{"formula": "Li4Np3Se8", "sg": "R-3m", "xc": "r2SCAN+rVV10", "valence-band separation E_v1 − E_v2 within the VBM spin channel [eV]": 0.02}
{"formula": "AgNbCl6", "sg": "#12", "xc": "r2SCAN+rVV10", "calculated direct gap E_g^dir [eV]": 1.31}
{"formula": "ScHf4In", "sg": "#65", "xc": "r2SCAN", "zz component of the Sc electric-field-gradient tensor in its principal axis system [×10²¹ V/m²]": -2.85, "quadrupole asymmetry parameter for scandium": 0.18, "Sc quadrupolar coupling magnitude [MHz]": 15.2, "Sc NQR frequency ν_NQR (highest line) [MHz]": 3.24, "zz component of the In electric-field-gradient tensor in its principal axis system [×10²¹ V/m²]": 3.36, "quadrupole asymmetry parameter for indium": 0.36}
{"formula": "Y4Cu7O16", "sg": "P-1", "xc": "r2SCAN", "formation energy per atom [eV/atom]": -1.9}
{"formula": "Ca8Pd2In", "sg": "C2/m", "xc": "r2SCAN", "density of states at the Fermi energy [per eV per atom]": 0.59}
{"formula": "C22H24CdCl2N8O2S2", "sg": "#2", "xc": "r2SCAN+rVV10", "avg. Bader charge (Cl) [e]": -0.71}
{"formula": "κ-Hf9W4Ni", "xc": "r2SCAN", "average Bader volume per Hf atom [Å^3]": 17.8, "average Bader volume per W atom [Å^3]": 23.3, "average Bader volume per Ni atom [Å^3]": 21.9}
{"formula": "Tl2AuCl4", "sg": "#123", "xc": "r2SCAN+rVV10", "average volume per atom [A^3/atom]": 30}
{"formula": "K2Po(OH)6", "sg": "#148", "xc": "HSE06", "calculated direct gap E_g^dir [eV]": 4.49, "calculated E_gap with SO coupling [eV]": 3.39, "calculated direct band gap with SOC [eV]": 3.66}
{"formula": "ZrPdPt2", "sg": "P4/mmm", "xc": "r2SCAN", "average volume per atom [A^3/atom]": 16}
{"formula": "BaCaAg2As2", "sg": "#164", "xc": "r2SCAN+rVV10", "hydrostatic pressure coefficient of the energy gap [meV/GPa]": 63.1, "calculated ∂E_g/∂(ln V) [eV]": -3.47, "calculated hydrostatic deformation potential of the lowest direct gap (dE/d ln V) [eV]": -3.47, "bulk modulus under hydrostatic loading [GPa]": 54.9}
{"formula": "Y4BiSb2As", "sg": "P2/m", "xc": "r2SCAN+rVV10", "nearest-neighbour bond length d(Y–As) [angstrom]": 2.98, "nearest-neighbour bond length d(Y–Sb) [angstrom]": 3.04, "nearest-neighbour bond length d(Y–Bi) [angstrom]": 3.08}
{"formula": "BaCaSi", "sg": "#62", "xc": "r2SCAN", "m_e* along b [m0]": 0.21, "effective mass of electrons along the crystallographic c axis [m0]": 0.46, "a-axis electron effective mass [m0]": 0.58}
{"formula": "LaAu2", "sg": "P6/mmm", "xc": "r2SCAN", "ε″ (interband, 3 eV)": 4.0, "ε″ (interband, 5 eV)": 6.7}
{"formula": "Bi4FeAl7O18", "sg": "#3", "xc": "r2SCAN+U", "nearest-neighbour bond length d(Al–O) [angstrom]": 1.74, "nearest-neighbour bond length d(Fe–O) [angstrom]": 1.95, "nearest-neighbour bond length d(Bi–O) [angstrom]": 2.15}
{"formula": "Ag2VF6", "sg": "#136", "xc": "r2SCAN+U", "electron DOS mass m_de [m0]": 18, "effective density of states in the conduction band at 300 K [per cm³]": 2e+21, "gap to the next-higher conduction band in the same spin channel [eV]": 0.02, "effective mass of holes [m0]": 11, "hole density-of-states effective mass [m0]": 14, "N_V (300 K) [per cm³]": 1.3e+21}